DFT results

formula, space group, system, functional, remark, result
tetragonal B2AsN, P-4m2, -, DFT (LDA), -, lowest optical phonon at the zone centre (negative if imaginary) 312.4 cm⁻¹
HfSi2, P6222, -, optB88-vdW, -, formation energy -0.38 eV/atom
Pt3Pd3Ag3InGa2, Cmm2, -, DFT-HSE06, -, density of states within about 0.4 eV of the Fermi level 0.237 states/eV per atom; energy of mixing from PtPdAgGa and PtPdAgIn in the P4mm structure 21.45 meV/atom
orthorhombic Cs2CaS2, Ibam, -, DFT-PBEsol, -, hole mass (harmonic mean over directions) 1.113 m_e; shear modulus (Hill average) 5.85 GPa; Young's modulus (Hill average) 16.01 GPa; Poisson's ratio (Hill average) 0.368; longitudinal speed of sound in a polycrystal 2.883 km/s
cubic MgTiRhGa, F-43m, -, DFT (LDA), without LO-TO splitting, highest zone-center phonon frequency 345 cm-1
NiAs-type NbS, -, [1-100] axis strained uniaxially by +1%, HISS, without LO-TO splitting, highest zone-center phonon frequency 397 cm-1
monoclinic KAuO2, C2/m, -, RS-DDH, -, onset of strong absorption (10 per μm) 5.244 eV; reflectance at 589 nm 10.51 %; refractive index at 589 nm 1.960; extinction coefficient at 589 nm 0.000; refractive index at 193 nm 2.929; extinction coefficient at 193 nm 1.391
monoclinic Gd3CuAg2O6, C2/m, -, DFT-r2SCAN, -, volume 16.8 Å³/atom
trigonal Hg2Zn4S3Se3, P3m1, -, DFT-PBEsol, -, mean electron effective mass 0.06 m_e
KMgSb, P63/mmc, -, PBEsol on HSE06 bands with spin–orbit coupling, doubtful, electron mobility at 300 K (mean over directions) 470.0 cm²/(V s); electron mobility at 300 K (in the basal plane) 537.7 cm²/(V s); electron mobility at 300 K (along c) 334.6 cm²/(V s); hole mobility at 300 K (mean over directions) 99.14 cm²/(V s); hole mobility at 300 K (in the basal plane) 139.9 cm²/(V s); hole mobility at 300 K (along c) 17.68 cm²/(V s)
trigonal BaHfAs2O8, P-3, -, DD-r2SCANH+SOC, -, theoretical band gap 7.96 eV
cubic BaMoO3, -, "under uniaxial strain of -3% in the [111] direction, other dimensions fixed", DFT-PBEsol, -, lowest optical phonon at the zone centre (negative if imaginary) 142.0 cm⁻¹